* OH-terminated amorphous SiO2 (4.1 OH nm⁻²), reaction O-H* + Hf(NMe2)4 → O-Hf(NMe2)3* + HNMe2 (Hf(NMe2)4 = tetrakis(dimethylamido)hafnium) at a full inhibitor layer of 1,3-dimethylimidazol-2-ylidene (bound by IMe + H* → C5H9N2*; 0.7 per nm²), surface cell area 1.45 nm²: rev-vdW-DF2//r2SCAN+rVV10 (remark: not checked against measurements; from a constrained structure, not a true saddle; one patch of a glass that a learned potential made; the slab has a lower form) ΔE‡ relative to the separated reactants -0.56 eV, surface reaction barrier starting from the adsorbed state 0.58 eV